Calculated properties

When Pt2Ru2GeSi3 (Pm, #6) is calculated with MACE-MPA-0 (machine-learned potential), the volume is 14.9 Å³/atom. We ran HSE06 on Cs5CuAs2 (R-3m, #166) and found that its volume is 39.7 Å³/atom. When TiWAl6 (C2/m, #12) (-0.5% [100] uniaxial strain) is calculated with r²SCAN, the volume is 15.1 Å³/atom. We ran r²SCAN on Li3SbS4 (I4/mmm, #139) (P = 4.5 GPa) and found that its volume is 16.3 Å³/atom. When ordered Ge0.6Sn0.4Se (I4/mmm, #139) is calculated with PBEsol, the volume is 23.7 Å³/atom. We ran r²SCAN on BaSrRu2O6 (Imm2) (+0.75% uniaxial strain along [001]) and found that its volume is 12.6 Å³/atom. We ran vdW-DF3-opt1 on Ba3BiO (Pm-3m, #221) ((111) in-plane biaxial strain of +2%) and found that its volume is 32.2 Å³/atom. We ran HSE06+D3(BJ) on CTe2 (Ibam, #72) (P = 6 GPa) and found that its volume is 20.2 Å³/atom.